## Mo (space group Im-3m), free-standing 0.22 nm thick (110) film, 1 atomic layer
PBEsol on rescaled r2SCAN geometries results
remark: not checked against measurements; the relaxation wasn't fully converged
excess energy over the bulk crystal (0 K): 3.145 eV/atom
excess energy per nominal surface area (0 K): 3.64 J/m²

## Si(CH3)(N(C(CH3)(NCH3))(CH3)) adsorbate on a Ru(0001) slab
optB88-vdW//rev-vdW-DF2 results
remark: the same calculation in rev-vdW-DF2 missed its lab check
formation energy (against CH4(g), NH3(g), SiH4(g) and H2(g)): 1.24 eV

## transition state for the gas-phase protolysis reaction SiH(CH3)3 + CH3OH → SiH(CH3)2(OCH3) + CH4, on the singlet surface
ωB97X-D3(BJ) results
H-C distance (forming bond): 1.52 Å
H-C Mayer bond order (forming bond): 0.33

## gaseous HfH2⁻, doublet, anion of: hafnium dihydride
ωB97X-D3(BJ) results
Hirshfeld charge on the Hf atom: -0.43 e
Hirshfeld charge on each H atom: -0.28 e
Hirshfeld spin population on the Hf atom: 0.99
Hirshfeld spin population on each H atom: 0.01